We ran DFT-r2SCAN on LiTaOsSn (space group F-43m) and found that its DOS effective mass md* of the conduction band is 0.90 mₑ, its 300 K effective density of conduction-band states NC is 2.1e+19 per cm³, its energy of the next conduction band above the lowest one is 1.20 eV, its mh* is 0.53 mₑ, its density-of-states mass md* for holes is 2.1 mₑ and its hole effective density of states (Nv) at 300 K is 7.8e+19 per cm³.
When gold plutonium bromide (AuPuBr6) (space group C2/m, #12) is calculated with r2SCAN+rVV10, the DOS effective mass md* of the conduction band is 8.5 mₑ, the 300 K effective density of conduction-band states NC is 6.2e+20 per cm³, the energy separation to the next conduction band of the same spin is 0.00 eV, the mh* is 1.5 mₑ, the density-of-states mass md* for holes is 3.4 mₑ and the hole effective density of states (Nv) at 300 K is 1.6e+20 per cm³.